First-principles data

According to r2SCAN+rVV10, SrSnS₃ (Pnma) has a phonon thermal conductivity κ_ph in the direction where it is highest, from the Boltzmann equation with r2SCAN at 300 K of 4.08 W m-1 K-1.

At the TASK level, Mg₂Zn₃SeS₄ (Cm) shows a calculated offset of the lowest direct gap above the band gap from the TASK meta-GGA of 0.00 eV.

According to r2SCAN+rVV10, a (101)-oriented surface of LaZn₂PN₄ (I-42m) has an E_surf of 1.82 J/m².

According to r2SCAN, for the best-conducting or the mean polarisation, Sc₃SiN₂ (P6₃/mmc) (remark: above a zero of ε1 at 3.24 eV that is too damped to count) has a ħω_p of the lowest plasmon (most conductive polarisation or polarisation average) of 13.95 eV.

According to rev-vdW-DF2, Ho₂O₂(CN₂) (P-3m1) has a ΔH_f of -2.33 eV/atom.

At the r2SCAN meta-GGA level, K₂Zn₃Se₄ (Ibam) shows a mean atomic volume of 25.8 Å³/atom.

At the Boltzmann equation in r2SCAN+U+rVV10, with Cl's mass set to 79.9 level, ScCrCl₆ (P-31c) (temperature: 300, mass of: Cl, mass: 79.9) (remark: without scattering by spins) shows a lattice thermal conductivity along the b axis at 300 K (BTE, r2SCAN+U) with the atomic mass of one element modified of 3.31 W m-1 K-1 and a phonon thermal conductivity in the c direction at 300 K from the BTE with r2SCAN+U force constants and an artificial mass for one element of 0.61 W m-1 K-1.

According to r2SCAN meta-GGA, Sn₇SiO₁₆ (Immm) has a D_calc of 6.69 g cm⁻³, an energy relative to the most stable decomposition products of 71 meV atom⁻¹ and an E_coh per atom of 4.98 eV/atom.

At the r2SCAN meta-GGA level, a (111)-oriented surface of NbSiO₄ (Pmmn) (remark: may be polar) shows an E_surf of 1.37 J/m².

According to phonons alone in r2SCAN, at 300 K, Hf₄Zr₃N₈ (C2/m) has an electronic mean free path ℓ at T = 300 K calculated with r²SCAN of 7.0 nm.

According to Boltzmann equation in r2SCAN, Nd₂PbO (I-42d) (temperature: 300, grain: 20) (remark: without scattering by electrons) has a κ_l,avg (300 K, phonon BTE, r2SCAN) of 0.81 W m-1 K-1, a smallest eigenvalue of the κ_L tensor at 300 K (r2SCAN-BTE) of 0.64 W m-1 K-1, a lattice thermal conductivity anisotropy ratio κ_max/κ_min at 300 K (BTE, r2SCAN) of 1.40 and an isotropically averaged lattice contribution to the thermal conductivity for a crystallite size of 20 nm at 300 K (DFT, r2SCAN) of 0.587 W m-1 K-1.

At the HSE06 hybrid DFT level, Sc₂TeO₆ (P321) shows a net spin moment of 0.00 μB per atom.

According to HSE06 hybrid DFT, ZnBeO₂ (I-42d) has a BTE-calculated a-axis lattice thermal conductivity κ_L at T = 300 K at the HSE06 level of 27.57 W m-1 K-1, a lattice thermal conductivity along the b axis at 300 K from the Boltzmann transport equation with HSE06 of 27.57 W m-1 K-1, a HSE06 lattice thermal conductivity κ_lat in the c direction at 300 K from the phonon Boltzmann equation of 23.82 W m-1 K-1, a phonon MFP at 50% of cumulative κ_L at 300 K from the HSE06 Boltzmann transport equation of 160.8 nm, a directionally averaged lattice thermal conductivity κ_L of the isotopically pure crystal at 300 K from the HSE06 phonon BTE of 27.78 W m-1 K-1 and a τ_4ph⁻¹/τ_tot⁻¹ for heat-carrying phonons at T = 300 K (HSE06, Boltzmann equation) of 3.7 %.

At the r2SCAN meta-GGA level, TaRhGa (Pnma) shows a mean atomic volume of 15.8 Å³/atom.

According to r2SCAN+rVV10, HfGeS₃ (Pnma) has a mean atomic volume of 23.0 Å³/atom.

At the r2SCAN+rVV10 level, a (01-15)-oriented surface of Sm-type Li shows a work function φ of 3.18 eV. Experiment gives Li (phase not stated) a work function of 2.9 eV (polycrystal, not well substantiated, field emission).